Computed values

[r2SCAN+rVV10] tetragonal Ga4GeSb2Te [I-42m]: shear modulus = 34.0 GPa, Young's modulus = 84.8 GPa, Poisson ratio = 0.25, density = 5.49 g/cm³, hydrostatic bulk modulus = 55.4 GPa, universal anisotropy index = 0.43
[r2SCAN+rVV10] tetragonal barium disulfide [I4/mcm]: shear modulus = 22.0 GPa, Young's modulus = 57.3 GPa, Poisson ratio = 0.30, density = 4.09 g/cm³, hydrostatic bulk modulus = 48.7 GPa, universal anisotropy index = 0.99; vs expt.: BaS2 (YbS2 type, C2/c): density 3.84 g/cm³ (single crystal, X-ray density, X-ray diffraction)
[r2SCAN] tetragonal Sc2ZrSnB [P4/mmm]: shear modulus = 79.9 GPa, Young's modulus = 189 GPa, Poisson ratio = 0.18, density = 5.18 g/cm³, hydrostatic bulk modulus = 99.9 GPa, universal anisotropy index = 0.17
[r2SCAN+rVV10] triclinic SrSb2F12 [P-1]: shear modulus = 18.2 GPa, Young's modulus = 45.0 GPa, Poisson ratio = 0.24, density = 4.73 g/cm³, hydrostatic bulk modulus = 27.9 GPa, universal anisotropy index = 0.88
[r2SCAN] Y2TaRu3 [Cmmm]: shear modulus = 73.2 GPa, Young's modulus = 190 GPa, Poisson ratio = 0.30, density = 10.1 g/cm³, hydrostatic bulk modulus = 157 GPa, universal anisotropy index = 0.39
[r2SCAN] tetragonal TmCo2Si2 [I4/mmm]: shear modulus = 111 GPa, Young's modulus = 272 GPa, Poisson ratio = 0.23, density = 8.11 g/cm³, hydrostatic bulk modulus = 165 GPa, universal anisotropy index = 0.14
[r2SCAN] trigonal Fe2Si3 [P-3m1]: shear modulus = 118 GPa, Young's modulus = 302 GPa, Poisson ratio = 0.28, density = 5.59 g/cm³, hydrostatic bulk modulus = 226 GPa, universal anisotropy index = 0.26
[r2SCAN] L10 PtZn: shear modulus = 71.9 GPa, Young's modulus = 192 GPa, Poisson ratio = 0.34, density = 15.3 g/cm³, hydrostatic bulk modulus = 198 GPa, universal anisotropy index = 0.70
[r2SCAN] triclinic barium oxalate [P-1]: shear modulus = 14.4 GPa, Young's modulus = 38.3 GPa, Poisson ratio = 0.33, density = 3.72 g/cm³, hydrostatic bulk modulus = 20.4 GPa, universal anisotropy index = 8.5
[r2SCAN] monoclinic Sc2O2(SeO3) [P21/c]: shear modulus = 52.5 GPa, Young's modulus = 133 GPa, Poisson ratio = 0.26, density = 3.84 g/cm³, hydrostatic bulk modulus = 91.2 GPa, universal anisotropy index = 0.24
[r2SCAN] cubic RhIrZnAl [F-43m]: shear modulus = 115 GPa, Young's modulus = 295 GPa, Poisson ratio = 0.28, density = 12.1 g/cm³, hydrostatic bulk modulus = 226 GPa, universal anisotropy index = 0.09
[r2SCAN] cubic Zr6Fe7Al16 [Fm-3m]: shear modulus = 81.5 GPa, Young's modulus = 200 GPa, Poisson ratio = 0.23, density = 5.07 g/cm³, hydrostatic bulk modulus = 122 GPa, universal anisotropy index = 0.64
[r2SCAN] tetragonal PrScGe [I4/mmm]: shear modulus = 47.1 GPa, Young's modulus = 115 GPa, Poisson ratio = 0.22, density = 5.66 g/cm³, hydrostatic bulk modulus = 69.4 GPa, universal anisotropy index = 0.23
[r2SCAN] hexagonal YAu4Zn6 [P-6m2]: shear modulus = 14.6 GPa, Young's modulus = 42.0 GPa, Poisson ratio = 0.44, density = 11 g/cm³, hydrostatic bulk modulus = 107 GPa, universal anisotropy index = 0.42
[r2SCAN] rhombohedral SrCr6S8 [R-3]: shear modulus = 33.0 GPa, Young's modulus = 83.0 GPa, Poisson ratio = 0.26, density = 3.85 g/cm³, hydrostatic bulk modulus = 54.9 GPa, universal anisotropy index = 0.51
[r2SCAN] rhombohedral SrCa2Pd8Pt [R-3m]: shear modulus = 44.0 GPa, Young's modulus = 118 GPa, Poisson ratio = 0.33, density = 9.05 g/cm³, hydrostatic bulk modulus = 118 GPa, universal anisotropy index = 0.32
[r2SCAN] orthorhombic MgTaNbO6 [P21212]: shear modulus = 79.9 GPa, Young's modulus = 204 GPa, Poisson ratio = 0.28, density = 6.41 g/cm³, hydrostatic bulk modulus = 152 GPa, universal anisotropy index = 0.18
[r2SCAN] trigonal LaGeTeO6 [P312]: shear modulus = 48.8 GPa, Young's modulus = 131 GPa, Poisson ratio = 0.35, density = 5.85 g/cm³, hydrostatic bulk modulus = 137 GPa, universal anisotropy index = 0.80
[r2SCAN] tetragonal K2MgH4 [I4/mmm]: shear modulus = 18.8 GPa, Young's modulus = 45.0 GPa, Poisson ratio = 0.19, density = 1.63 g/cm³, hydrostatic bulk modulus = 24.4 GPa, universal anisotropy index = 0.36
[r2SCAN+U] tetragonal CrSnIrO6 [P42nm]: shear modulus = 107 GPa, Young's modulus = 278 GPa, Poisson ratio = 0.30, density = 7.76 g/cm³, hydrostatic bulk modulus = 226 GPa, universal anisotropy index = 1.8
[r2SCAN] orthorhombic ZrSn2 [Fddd]: shear modulus = 60.6 GPa, Young's modulus = 150 GPa, Poisson ratio = 0.24, density = 7.98 g/cm³, hydrostatic bulk modulus = 92.9 GPa, universal anisotropy index = 0.50
[r2SCAN] hafnium nickel tin half-Heusler: shear modulus = 86.5 GPa, Young's modulus = 215 GPa, Poisson ratio = 0.24, density = 10.5 g/cm³, hydrostatic bulk modulus = 138 GPa, universal anisotropy index = 0.03; vs expt.: shear modulus 65.9 GPa (half-Heusler, isotropic polycrystal, printed as c44, RUS), Young's modulus 161.1 GPa (half-Heusler, polycrystal, hot-pressed, RUS), Poisson's ratio 0.223 (half-Heusler, polycrystal, RUS), density 10.5 g/cm³ (AgAsMg type, powder, X-ray density)
[r2SCAN+rVV10] triclinic C16H26Cu2N4O12 [P-1]: shear modulus = 9.6 GPa, Young's modulus = 24.7 GPa, Poisson ratio = 0.29, density = 1.85 g/cm³, hydrostatic bulk modulus = 16.1 GPa, universal anisotropy index = 8.8
[r2SCAN] monoclinic Y2MgIrO6 [P21/c]: shear modulus = 74.5 GPa, Young's modulus = 197 GPa, Poisson ratio = 0.32, density = 7.12 g/cm³, hydrostatic bulk modulus = 179 GPa, universal anisotropy index = 0.46